Calculations on TiFeI6 (space group R3, #146) with rVV10 yield a net magnetic moment μ of 0.5 μB per atom.
With r²SCAN, we obtain for a 2D sheet of PdTe2 (strained -2% along both in-plane axes) (remark: without LO-TO splitting) a highest-frequency Γ mode without LO–TO splitting of 222 cm⁻¹.
With GFN1-xTB (tight binding), we obtain for PbSi5N8 (space group Pm, #6) a calculated band gap of 2.1 eV.
Calculations on a sheet of CdZnCl4 (+2.4% biaxial strain in its plane) with PBE yield an ionization potential (IP) of 8.0 eV.
Calculations on In2Ga3PSb4 (space group R3m, #160) (ε_biax = -3% in the (10-10) plane) with WC yield a strain energy Es of 16.45 meV atom⁻¹ and a direction-averaged in-plane stress σip (positive for tension) of -2.999 GPa.
With PBEsol, we obtain for Ti2Mo3Ni (space group P3m1, #156) (pressurized to 5 GPa) a cell length a of 2.707 Å, a c-axis length of 13.76 Å, a crystal density of 8.409 g/cm^3, a mean NN distance of 2.636 Å, a shortest Mo–neighbor distance in the first coordination shell of 2.616 Å and a distance from Mo to its farthest first-shell neighbor of 2.892 Å.
Calculations on CdCO3 (space group Pnma, #62) (constrained to the SrCO3 lattice) with rSCAN yield a conduction-band effective mass of 0.57 mₑ.
With revTPSS, we obtain for Ni6ZnAlC2 (space group P4/mmm, #123) (remark: doubtful: it includes the strain energy of another functional's geometry) a formation energy from the elements of -0.1 eV atom⁻¹.
Calculations on Ge3Si (space group C2/m, #12) with HSEsol yield a calculated band gap of 0.7 eV.
Calculations on a 2D sheet of ScTeCl with HSEsol yield a calculated band gap of 1.6 eV.
With PBEsol, we obtain for Ru (space group Fm-3m) a crystal density of 12.56 g/cm^3, a mean NN distance of 2.663 Å, a cell length a of 3.767 Å and a mean bond length between the Ru site and its 12 nearest neighbours of 2.663 Å. In the lab, Ru (P63/mmc) shows a density of 12.44 g/cm³.
Calculations on HgZn5S6 (space group P3m1, #156) with Stillinger-Weber (force field) yield a Voigt–Reuss–Hill shear modulus of 22.78 GPa, a polycrystalline Young's modulus (Hill) of 62.26 GPa, a second-order elastic constant C11 of 106.2 GPa, a second-order elastic constant C12 of 59.38 GPa, a second-order elastic constant C13 of 62.97 GPa and a second-order elastic constant C33 of 120.4 GPa.